Pt7Al (space group Fm-3m), 6 GPa
functional: HSE06
calculated VBM–CBM gap: 0.00 eV

Co2AuSn (space group P4/mmm), +2% (100) biaxial strain
functional: LDA
mean atomic volume: 14.0 Å³ per atom

URuSb2 (space group P4/nmm)
functional: r²SCAN
remark: doubtful
mean atomic volume: 22.9 Å³ per atom

Ce2AgAuSi2 (space group P3m1), under uniaxial strain of -1.5% in the [1-100] direction
functional: mBEEF
remark: doubtful: the cells may be in different spin or electronic states, so their differences needn't come from the stated change
magnetization M: 0.35 μB per atom